First-principles data

Zr2NiAsP in P63/mmc, (11-20) surface, 7.6 Å film by HSE06 -> work function 3.91 eV
K2PdF3Cl in Amm2, neutral vacancy on the chlorine sublattice, 28-atom cell by HSE06 -> computed gap between filled and empty levels 2.570 eV, net spin moment of the cell 1 μB, largest spin moment on one atom 0.699 μB
Na2AuCoO4 in Amm2, nitrogen at the oxygen position (5-fold site), 1 in 16 by r2SCAN+rVV10 (remark: not the ground state) -> net spin moment of the cell 9 μB, largest spin moment on one atom 1.932 μB
Y2Ag2ZrTiS8 in C2/m by PBEsol -> energy of formation -1.42 eV per atom
W2Mo3Se10 in Cm, sheet, 1 layer by rVV10 -> mean electron mass 0.52 electron masses
HfTa3Pt4Si4 in Pm by r2SCAN+SOC -> volume 15.2 Å³ per atom
SrAuSbSe3(010) in P2_1/m, 8.0 Å film by HISS -> computed smallest direct gap 1.840 eV
In2PSb in Pm, neutral Sb vacancy (site 2 of 3), 24-atom cell by r2SCAN -> mean outward shift of the defect site's first shell of neighbours -0.391 Å, largest shift of a host atom 0.638 Å
β-Ti3Au, tungsten at the gold position, 25% W by PBEsol -> density of states within about 0.4 eV of the Fermi level 1.257 states/eV per atom
InAlS3 in Cmc2_1, two-dimensional crystal, 1 layer by PET-OMat-S+D3(BJ) (machine-learned potential) -> cleavage energy 0.30 J/m²
V8Ru(101) in I4/mmm, 8.4 Å film by BLYP -> density of states within about 0.2 eV of the Fermi level 1.263 states/eV per atom
V5B2P in I4/mcm, neutral P vacancy, 32-atom cell by vdW-DF-cx -> density of states within about 0.4 eV of the Fermi level 0.553 states/eV per atom
CuZnTe2(11-20) in P3m1, 6.2 Å film by r2SCAN -> surface energy 0.40 J/m²
SbBO3 in P-1 by HSE06+D3(BJ) -> mean electron mass 1.22 electron masses
BaBi3 in Pm-3m, Si substituting for Bi, 1 in 24 by HSE06 (remark: doubtful) -> density of states within about 0.4 eV of the Fermi level 0.482 states/eV per atom
Sr6RhSb2(10-10) in P-62m, 15.0 Å film by PBEsol -> work function 2.52 eV
La3AuS6 in P-1, (110) surface, 10.7 Å film by PBEsol+D3 (remark: doubtful: it includes the strain energy of another functional's geometry) -> surface energy 0.84 J/m²
scheelite-type lutetium orthovanadate in I4_1/a, cadmium at the vanadium position, 1 in 4 by mBEEF -> net spin moment of the cell 3 μB, largest spin moment on one atom 0.643 μB
RbFeS2 in C2/c, (001) surface, 4.8 Å film by PBEsol -> largest spin moment on one atom 2.298 μB
CoGaB2O6 in R-3, neutral O vacancy, 40-atom cell, from the pure elements by r2SCAN+rVV10 -> defect formation energy 5.70 eV
Pt8Zn3 in C2/m by r2SCAN -> density of states within about 0.4 eV of the Fermi level 0.744 states/eV per atom
HBiSe2O6 in Cc by HSEsol+SOC -> computed band gap 4.11 eV
Ga2BN2P(100) in Imm2, 8.0 Å film by r2SCAN+rVV10 -> computed smallest direct gap 1.772 eV
Hf4RhCu in P4/mmm, (101) surface, 12.2 Å film by HSE06 -> work function 3.15 eV